DFT results

theta-CuGa2 (space group P4/mmm), (101) surface / DFT (r2SCAN) / surface energy per unit area: 0.81 J/m^2
Mg3Nb2O8 (space group C2/m), (010) surface, another cut / DFT (r2SCAN) (remark: may be polar) / surface energy per unit area: 2.27 J/m^2
Li2BF5 (space group I41/amd), (001) surface / DFT (r2SCAN) / surface energy per unit area: 0.33 J/m^2
GaGeO2 (space group R-3m), (01-18) surface / DFT (r2SCAN) / surface energy per unit area: 0.65 J/m^2
CuRh2Ti (space group P4/mmm), (111) surface / DFT (r2SCAN) / surface energy per unit area: 2.17 J/m^2
Pd4Th3 (space group R-3), (10-10) surface / r²SCAN+rVV10 / surface energy per unit area: 1.47 J/m^2
SmLiS2 (space group I41/amd), (105) surface / DFT (r2SCAN) / surface energy per unit area: 0.61 J/m^2
KNi2Ge2 (space group I4/mmm), (001) surface, no spin / DFT (r2SCAN) / surface energy per unit area: 0.38 J/m^2